Calculations on a defect pair of a F-for-O substitution and a Cl-for-O substitution in monoclinic ZrO2 in P21/c (charge +1, spin 1/2, on the O site with 3 Zr at a mean 2.09 Å and the O site with 3 Zr at a mean 2.09 Å, about C1 symmetry, nucleus: Zr with 7 O at 2.05 to 2.26 Å, 3.23 Å from the atom with the most spin) with HSE06 hybrid DFT (remark: hardly checked against measurements for such a metal; much of the isotropic part may be the PAW potential's error; the isotropic part is numerically unsure by about 3 MHz; the orbital term is left out, and may be large; the isotropic part lacks core polarization) yield an a_iso(⁹¹Zr) of 4.72 MHz.
Calculations on Al on Ti's site in Pb2ZrTiO6 in R3m with r2SCAN meta-GGA yield a nearest-neighbour Al–O distance, charge state +1 of 1.90 angstrom and an off-center distance of the Al dopant, charge state +1 of 0.13 angstrom.
With HSE06 hybrid DFT, we obtain for a defect pair of a N self-interstitial and a B-for-Al substitution in 2H-AlN (charge +1, spin 1, about Cs symmetry, nucleus: Al with 4 N at 1.87 to 1.90 Å, 4.2 Å from the atom with the most spin, mean of 2 alike) (remark: the ground state is unsure) a quadrupole coupling constant C_Q(²⁷Al) of 2.21 MHz, a quadrupolar asymmetry parameter η_Q of 0.68, a net unpaired spin inside the atomic Voronoi polyhedron of 0.007 electrons, a local s-channel spin population (PAW-sphere projection) of 0.002 electrons, a p-projected spin magnetization within the atom's PAW sphere of 0.003 electrons and an atomic d spin population ρ_d (PAW sphere) of 0.001 electrons.
Calculations on solid Cr(C10H10)(CO)3 (C10H10 has SMILES CC1=Cc2ccccc2C1) (molecular crystal, space group P212121, 4 formula units per primitive cell) with r²SCAN+rVV10//rev-vdW-DF2 (remark: the same calculation in rev-vdW-DF2 missed its lab check on differences between like compounds; melting and decomposition are ignored) yield a decimal logarithm of the saturated vapour pressure in Pa at 25 °C of -4.6, a decimal logarithm of the saturated vapour pressure in Pa at 75 °C of -1.5, a decimal logarithm of the saturated vapour pressure in Pa at 125 °C of 0.8, a decimal logarithm of the saturated vapour pressure in Pa at 175 °C of 2.5 and a temperature for a sublimation pressure of 1 Torr of 436 K.
With r2SCAN meta-GGA, we obtain for an O atom (bonded to 1 In and 3 Zn; 2.97 Å from the defect) at an O vacancy holding one H (charge +1; as H on metal; the missing O was bonded to 2 In and 2 Zn; nearest metals In at 1.8 Å, In at 2.1 Å, Zn at 2.4 Å, Zn at 2.7 Å and Zn at 2.9 Å) in amorphous In-Ga-Zn-O (In:Ga:Zn = 5:1:6) (remark: not checked against measurements; a learned potential made the glass; includes a lasting rearrangement of the glass; without the cell's charged background, about 0.2 eV higher per unit of positive charge; with the core hole its sign may differ) an initial-state O 1s core-level binding energy shift relative to the O average in the defect-free film of -0.14 eV and a defect-induced initial-state shift in the O 1s binding energy of the same atom of 0.11 eV.
Calculations on the reaction O-H* + ZnEt2 → O-ZnEt* + C2H6 (first ligand exchange) on germanium (100)-(2×1) surface passivated with one OH and one H per dimer, OH groups in a line on one side of the dimer row (A = 1.28 nm² per surface cell) with RPBE//r²SCAN+rVV10 (remark: r2SCAN+rVV10 missed its lab check on barriers) yield a surface reaction barrier from the adsorbed reactant, E_act of 0.54 eV, a TS energy vs. separated reactants of 0.97 eV, a reverse reaction barrier relative to the adsorbed product state of 1.64 eV and an overall kinetic barrier for reaction and desorption (largest cumulative climb between any state and a later one) of 0.97 eV.
With HSE06 on r²SCAN geometries, we obtain for a Ga atom (bonded to 5 O; 3.45 Å from the defect) at an O vacancy holding one H (charge +1; as H on metal; the missing O was bonded to 2 In, 1 Ga and 1 Zn; nearest metals Ga at 2.1 Å, In at 2.2 Å, Zn at 2.3 Å, In at 2.9 Å and Ga at 3.5 Å) in amorphous In-Ga-Zn-O (In:Ga:Zn = 2:3:1) (remark: such values missed their lab check; a learned potential made the glass) a nuclear quadrupole coupling constant C_Q of ⁷¹Ga of -16.6 MHz.
With r²SCAN on r²SCAN+rVV10 geometries, we obtain for a C atom (bonded to 3 H and C; one of 2 alike) of intact adsorbed Ru(EtCp)2 on clean cubic TaN(100) in a distorted geometry (coverage 0.65 × 10¹⁴ cm⁻²) (remark: the thin slab distorts; the surface is metastable, as it has a lower form; a lower magnetic state wasn't used; partly dissociated, with a bond stretched by over 18%; a bond of the surface opens) a C Bader charge (ground state) of -0.01 e and a difference between the highest and lowest initial-state C 1s shifts of like atoms of 0.06 eV.
With harmonic transition-state theory on RPBE//rev-vdW-DF2, we obtain for the splitting of surface-bound SiH2I2 into adsorbed SiH2I and one iodine adatom on the silicon-terminated (10-12) face of NbSi2 precovered with 6.5 bromine atoms per square nanometer (in-plane cell area 1.53 nm²) (remark: the surface itself rearranges; the layer rearranges into a higher form than its reference, and a lower one may exist; the barrier may be too low, as DFT didn't follow the whole path; the reactant is unbound in this method, so this means little) a base-10 logarithm of the forward reaction rate constant in s⁻¹ at 200 °C of -14.6, a base-10 logarithm of the forward reaction rate constant in s⁻¹ at 300 °C of -10.0 and a base-10 logarithm of the forward reaction rate constant in s⁻¹ at 400 °C of -6.7.
With r2SCAN meta-GGA, we obtain for a self-supporting film (orientation (111), thickness 1.77 nm) of CoSi in P213 (thickness: 28 atomic layers, surfaces: nonequivalent, top termination: Co, cut 0.71 Å above the next Si layer) (remark: this method missed its lab check on elements' work functions; magnetic here, unlike the bulk, perhaps spuriously) a mean work function φ (upper and lower surfaces) of 4.87 eV.
With harmonic transition-state theory on RPBE//rev-vdW-DF2, we obtain for the surface reaction BH3(ads) + F(ads) → BH2(ads) + HF(ads) on Ru(0001) bearing 11.8 preadsorbed F per nm² (in-plane cell area 1.02 nm²) (remark: only an estimate, as no saddle converged) a log₁₀(k_1/s⁻¹), forward step, per site with θ = 1 for each adsorbed reactant, T = 200 °C of -5.6, a log₁₀(k_1/s⁻¹), forward step, per site with θ = 1 for each adsorbed reactant, T = 300 °C of -2.3 and a log₁₀(k_1/s⁻¹), forward step, per site with θ = 1 for each adsorbed reactant, T = 400 °C of 0.0.
With RPBE on r²SCAN geometries, we obtain for Rh diffusion by exchange with a vacancy in CoSi2 in Fm-3m (replacing cobalt, with a cobalt-site vacancy as its partner) (remark: not checked against measurements; an upper bound; activation energies built on it missed their lab check) a migration barrier in all three dimensions of 2.20 eV and a highest saddle-point energy for solute jumps, relative to the most stable solute–vacancy pair of 1.44 eV.
Calculations on a defect pair of an O monovacancy and a Lu-for-Hf substitution in baddeleyite-type HfO2 (on O bonded to 3 Hf at 2.08 Å on average, magnetization 1 μB per cell at charge 0 and 0 μB per cell at charge -1) with r2SCAN meta-GGA (remark: this method missed its lab check) yield an acceptor ionization energy (0/−) of 3.79 eV and a transition level ε(0/−) measured down from the CBM of 0.80 eV.
With DFT-LDA, we obtain for a pair of identically oriented GaSe monolayers undergoing interlayer slip from AbbA BccB to AbbA CaaC stacking (-2% equibiaxial strain, bottom-up stacking notation, uppercase anions) (remark: not checked against measurements; the LDA lacks long-range dispersion) an interlayer binding energy E_b of 8.62 meV/Å².
With r2SCAN meta-GGA, we obtain for an O atom (bonded to 1 In and 3 Zn; to 1 In and 2 Zn without the defect; 3.52 Å from the defect) at interstitial H (charge -1; as a hydroxyl; nearest metals Zn at 2.2 Å, Zn at 2.4 Å, Zn at 2.5 Å, Zn at 2.5 Å and Zn at 2.6 Å) in a-InZnO (In:Zn = 1:3) (remark: not checked against measurements; a learned potential made the glass; it may ionize in a larger cell; metals trap two of the electrons, and in HSE06 such forms are almost never as stable as charge +1; without the cell's charged background, about 0.2 eV higher per unit of positive charge; with the core hole its sign may differ) an initial-state O 1s core-level binding energy shift relative to the O average in the defect-free film of -0.74 eV and a defect-induced initial-state shift in the O 1s binding energy of the same atom of -0.14 eV.
With HSE06 at r²SCAN's lattice, we obtain for a defect pair of an interstitial H atom and a P-for-Si substitution in zircon-type ZrSiO4 (charge -2, C1 symmetry, local vibrational mode: the 2nd highest of 2, a bend or wag of H across its bond to P) (remark: the structure may be metastable in r2SCAN) an ω_harm of 1523 cm-1.
With collision-limit rate theory on ωB97M-V//ωB97X-D3(BJ), we obtain for the gas-phase protonolysis NiCl2 + (CH3)3CNH2 → Ni((CH3)3CNH)Cl + HCl (remark: this method missed its lab check on rates; no saddle was found, and the real rate may be far lower; the pair may be trapped as a complex) an upper-bound log₁₀[k_∞(100 °C)/(cm³ molec⁻¹ s⁻¹)] of -18.2, an upper-bound log₁₀[k_∞(200 °C)/(cm³ molec⁻¹ s⁻¹)] of -16.4, an upper-bound log₁₀[k_∞(300 °C)/(cm³ molec⁻¹ s⁻¹)] of -15.2 and an upper-bound log₁₀[k_∞(400 °C)/(cm³ molec⁻¹ s⁻¹)] of -14.3.
Calculations on a Si₂Ge≡Ge• centre near the SiO2/relaxed Si0.25Ge0.75(001) interface (0.9 Å into the Si0.25Ge0.75 from interface 1, total charge 0, reaction: Ge-H + H2O → Ge-OH + H2) with r²SCAN + harmonic transition-state theory (remark: one path at one site in one model; an end point may not be fully relaxed; the reactants have a lower arrangement; only H's modes are counted, with one too many at the saddle; no tunnelling; not checked against measurements) yield a forward H/D kinetic isotope effect at 125 °C of 1.7 and a forward H/D kinetic isotope effect at 400 °C of 1.3.
Calculations on a Zn-for-Ti substitution in tetragonal TiSrO3 (μ_tot(q = -1) = 1 μB, μ_tot(q = -2) = 0 μB) with HSE06 hybrid DFT (remark: one charge is never the lowest (negative U); depends on the cell's size; may include a distortion of the host itself; such barriers missed their lab check, and real ones can be far lower) yield a classical e⁻ capture barrier (CCD curve crossing, q_initial = -1) of 0.36 eV.
With DFT-LDA, we obtain for polar orthorhombic (Pca21) ZrO2 with Y on 6.25% of the cation sites and Nb on 6.25% of the cation sites ((001) film at +2% biaxial strain, one quasi-random Zr28Y2Nb2O64 cell, uniform polarization reversal with oxygen crossing the cation planes, through Pbcm) (remark: the same calculation in r2SCAN+rVV10 missed its lab check; real films switch at far lower fields) an E_c (intrinsic, max. path slope, forward) of 13.4 MV/cm and an intrinsic coercive field from the maximum slope of the switching path, backward of 13.4 MV/cm.
With RPBE//rev-vdW-DF2, we obtain for the CHCHCCHCHCHC* fragmentation step giving CCHCHCHC* + C2H2* on an Rh(100) slab (remark: not checked against measurements) a ΔE_rxn (species adsorbed separately) of -0.19 eV.
With G0W0@ωB97X-D3(BJ)//ωB97X-D3(BJ), we obtain for gaseous ZnF (name: zinc monofluoride) (remark: not checked against measurements) an ionization energy of occupied level 1, counted from the highest, degenerate levels grouped of 9.3 eV, an ionization energy of occupied level 2, counted from the highest, degenerate levels grouped of 13.0 eV, an ionization energy of occupied level 3, counted from the highest, degenerate levels grouped of 13.4 eV, an ionization energy of occupied level 4, counted from the highest, degenerate levels grouped of 14.1 eV, an ionization energy of occupied level 5, counted from the highest, degenerate levels grouped of 18.3 eV and an ionization energy of occupied level 6, counted from the highest, degenerate levels grouped of 34.0 eV.
Calculations on Pt on Si's site next to Sb on Si's site in diamond cubic Si in Fd-3m (charge 0, spin 1/2, about Cs symmetry, nucleus: Si with 4 Si at 2.35 to 2.37 Å, 5.94 Å from the atom with the most spin, mean of 2 alike) with HSE06 hybrid DFT yield a net unpaired spin inside the atomic Voronoi polyhedron of 0.022 electrons, a local s-channel spin population (PAW-sphere projection) of 0.002 electrons, a p-projected spin magnetization within the atom's PAW sphere of 0.008 electrons and an atomic d spin population ρ_d (PAW sphere) of 0.001 electrons.
Calculations on the N–N interstitial–interstitial complex in Co in Fm-3m (108-site cell, d(N–N) = 3.66 Å, 1 host neighbor in common, CN(N–Co) = 6 for each) with r2SCAN meta-GGA (remark: not checked against measurements; r2SCAN overstates cobalt's moment) yield a binding energy (positive for attraction) of 0.207 eV.
Calculations on an N atom (in C8H20N2Si; bonded to 2 C and Si, and to Mo of the surface) of reacted SiH2(NEt2)2 (split into C8H21N2Si (on Mo) and H (on Mo)) on uncovered (110) face of molybdenum (coverage 0.65 × 10¹⁴ cm⁻²) with PBEsol ΔSCF on r²SCAN+rVV10 geometries (remark: its lab check passed, but had no case like this; other products may be lower) yield a N 1s BE (vs. E_F, one-point calibration to experiment) of 398.94 eV.
With r²SCAN+rVV10, we obtain for the reaction HCl(g) → Cl* + H* (dissociative adsorption) at two atoms of one trimer (bare As and bare As) on bare InAs(111)B surface in its (2×2) phase (A = 1.92 nm² per surface cell) (remark: this method missed its lab check on barriers; a lower path may exist) a surface reaction barrier from the adsorbed reactant, E_act of 1.27 eV, a TS energy vs. separated reactants of 0.98 eV and an activation energy of the reverse reaction of 0.04 eV.
With r²SCAN on HSE06 geometries, we obtain for a Cr-for-Ti substitution in rutile (TiO2) (charge 0, spin 1, about C2 symmetry, nucleus: Ti with 6 O at 1.90 to 2.01 Å, 2.93 Å from the atom with the most spin, mean of 2 alike) (remark: hardly checked against measurements for such a metal; in a test radical the isotropic part was over 25% off the all-electron value) an isotropic part of the ⁴⁷Ti hyperfine tensor of -3.36 MHz and a dipolar hyperfine constant T for ⁴⁷Ti (A∥ = a_iso + 2T) of -0.22 MHz.
Calculations on the removal of one surface atom as PBr3(g) on initially bare InP(110), after adsorbing 2.7 Br per nm² (1.47 nm² cell) with HSE06//r²SCAN+rVV10 (remark: not checked against measurements; a rebuilt layer, which a real surface needn't reach; an upper bound) yield a removal energy of the most easily removed site found, with surface species providing any ligands of 4.03 eV.
Calculations on an O atom (neighbours Ga at 1.85 Å (which has 5 O), Zn at 1.93 Å (4 O), Ga at 1.96 Å (5 O)) in amorphous In-Ga-Zn-O (In:Ga:Zn = 1:3:6) (non-defective cell, melt-quench realization 5, spectrum broadened by 1 eV, photon energies calibrated using the experimental ZnO peak) with r²SCAN with half a core hole (remark: not checked against measurements; a learned potential made the glass) yield an O K-edge XAS peak cross-section (1st of 3 peaks) of 0.94 Mb, an O K-edge absorption cross section at the 2nd of 3 peaks of 1.06 Mb and an oxygen K-edge X-ray absorption cross section at peak 3 of 3 of 0.46 Mb.
With r2SCAN meta-GGA, we obtain for antipolar orthorhombic Pbca Hf0.5Zr0.5O2 (epitaxially strained to the (011) plane of the polar phase at -3% biaxial strain, in its own lowest-energy orientation, single Hf16Zr16O64 SQS) (remark: not checked against measurements) a shortest pseudocubic lattice parameter of 5.035 angstrom, an intermediate-length cell edge in the pseudocubic setting of 5.066 angstrom and a largest of the three pseudocubic cell lengths of 5.109 angstrom.
Calculations on Al3Ti in I4/mmm (D0₂₂, ideal tension in [100], relaxed transverse and shear stresses) with r2SCAN meta-GGA yield a minimum eigenvalue of the acoustic tensor at 12.5% tensile strain of 13.2 GPa.
Calculations on the gas-phase ligand-exchange reaction SiHCl3 + SiF4 → SiHCl2F + SiClF3 with r²SCAN-D4//ωB97X-D3(BJ) (remark: not checked against measurements) yield an enthalpic barrier at 298 K from infinitely separated reactants along the singlet reaction path of 155.0 kJ/mol.